Task: estimate the binary-encounter-Bethe (BEB) theory on Hartree-Fock orbitals with an ωB97M-V threshold result for gaseous Al(SiCl3)Cl2 (name: dichloro(trichlorosilyl)aluminium) (remark: this method missed its lab check).
Answer: σ_max (total electron-impact ionization) 19.7 Å²

Task: estimate the binary-encounter-Bethe (BEB) theory on G0W0 levels//ωB97X-D3(BJ) result for gaseous AlH(CF3) (name: hydrido(trifluoromethyl)aluminium) (remark: this method missed its lab check).
Answer: σ_max (total electron-impact ionization) 8.46 Å²